First-principles data

one Mo atom on free-standing pristine monolayer GaSe, where it lands, in a periodic sheet of 64 atoms by r²SCAN+rVV10 => top filled electronic level, measured from the vacuum level on the side where the atom sits -4.29 eV, E_LUMO − E_vac (atom side) -3.47 eV